Task: estimate the optB88-vdW//r2SCAN+rVV10 result for the reaction N-H* + Hf(NMe2)4 → N-Hf(NMe2)3* + HNMe2 (Hf(NMe2)4 = tetrakis(dimethylamido)hafnium) at a full inhibitor layer of (dimethylamino)trimethylsilane (bound by SiMe3(NMe2) + H* → SiC3H9* + C2H7N; 2.0 per nm²) on beta-Si3N4 (0001) with 6.0 OH and 6.0 NH groups per nm² (1.50 nm² supercell) (remark: not checked against measurements; from a constrained structure, not a true saddle; the slab has a lower form).
Answer: transition-state energy (relative to the separated reactants) 5.23 eV, activation barrier (from the adsorbed state) 5.94 eV and shift of the transition-state energy by the inhibitor (inhibited less uninhibited surface, each at its best site) 5.73 eV

Task: estimate the r2SCAN on r2SCAN+rVV10 geometries result for intact adsorbed SiHCl3 on Si(100)-(2×1) with one NH2 and one H coadsorbed on each dimer in a non-alternating arrangement along the row (adsorbed at an areal density of 0.85/nm²).
Answer: shift of the vacuum level by the adsorbate (relative to the adsorbate-free surface) 1.07 eV

Q: What does HSE06 on r2SCAN+rVV10 geometries give for Ca-V co-doped h-BN-like AlN (4.17% Ca, 2.08% V of cation sites), constrained to be planar (fully relaxed Al45Ca2VN48 supercell, one special quasi-random structure) (remark: not checked against measurements)?
A: The energy relative to the wurtzite phase is 200.7 meV per formula unit.

Q: What does RPBE//rev-vdW-DF2 give for the reaction TiCl4(g) + 8 SiH3Cl(g) → TiSi2(s) + 6 SiCl2(g) + 12 H2(g) (remark: this method missed its lab check, putting depositions too far uphill)?
A: The electronic reaction energy is 8.06 eV, the reaction free energy with each gas at 1 bar (200 °C) is 2.18 eV, the reaction free energy with each gas at 1 bar (300 °C) is 1.09 eV and the reaction free energy with each gas at 1 bar (400 °C) is 0.00 eV.

Task: estimate the rev-vdW-DF2 result for an ordered monolayer of the phosphonic acid C12H24F3O3P (R-PO(OH)2 → RPO3H* + H*, R = 12,12,12-trifluorododecyl, H* on a surface anion) on bare (001)-oriented monoclinic WO3 surface (packing density 3.69 molecules/nm², 2 per supercell) (remark: this kind of calculation missed its lab check; protons moved, so the layer isn't quite the equation's product).
Answer: monolayer thickness (from the uncoated surface's top atom to the molecules', not counting H) 12.6 Å

Task: estimate the transition-state theory on optB88-vdW//r2SCAN+rVV10 result for hexafluoroacetylacetone (enol) adsorbed on a-SiO2 (4.1 OH/nm²) (in-plane cell area 1.45 nm², pressure of the gas 10 Pa) (remark: not checked against measurements; one patch of a glass that a learned potential made; the slab has a lower form).
Answer: log10 of the equilibrium fractional coverage by the intact molecule, ignoring reactions (250 °C) -4.8

Q: What does r2SCAN+rVV10//rev-vdW-DF2 give for the elementary step Ta(NH2)F3(ad) → TaF3(ad) + NH2(ad) on ε-TaN(10-11) terminated by N atoms (remark: this method puts whole depositions too far uphill)?
A: The reaction energy (each species adsorbed separately) is -0.32 eV.

Q: What does PBE0-D3(BJ)//ωB97X-D3(BJ) give for the gas-phase dissociative ionization e⁻ + BH(NMe2)2 → B(NMe2)2⁺ + H + 2 e⁻ (remark: not checked against measurements)?
A: The thermochemical threshold energy at 0 K is 9.32 eV.

Q: What does ωB97M-V//ωB97X-D3(BJ) give for the gas-phase dissociation SiCpCl2⁻ → SiCpCl⁻ (rearranged) + Cl (remark: not checked against measurements)?
A: The dissociation energy at 0 K is 4.77 eV.

Q: What does rev-vdW-DF2 give for solid Rh4F20 (molecular crystal, space group P21/c, 2 formula units per primitive cell) (remark: this method missed its lab check on differences between like compounds; melting and decomposition are ignored; the crystal's vibrations may need more k-points; a free molecule has an imaginary mode; a free molecule's electronic state is unsure; this functional's sublimation energies depend on the pseudopotentials)?
A: The log10 of the vapor pressure in Pa (25 °C) is -1.2, the log10 of the vapor pressure in Pa (50 °C) is 0.3, the log10 of the vapor pressure in Pa (100 °C) is 2.7, the log10 of the vapor pressure in Pa (150 °C) is 4.4 and the sublimation temperature at a vapor pressure of 1 Torr is 361 K.

Task: estimate the LDA result for wurtzite Al0.75Sc0.25N with Si on 6.25% of the cation sites and compensating vacancies on 2.08% of the cation sites ((0001) film at -2% biaxial strain, one quasi-random Al32Sc12Si3N48 cell) (remark: the same calculation in r2SCAN+rVV10 missed its lab check).
Answer: electromechanical coupling kt² 10.6 %

Q: What does r2SCAN give for fluorine substituting for oxygen in amorphous gallium zinc oxide with Ga:Zn = 1:1 (relative to half a molecule each of F2 and O2, electron chemical potential at the CBM, O site with original nearest neighbours Ga at 1.80, 1.83 Å and Zn at 1.95 Å) (remark: a learned potential made the glass; not checked against measurements; one site in one model)?
A: The formation energy (charge +1) is -0.50 eV.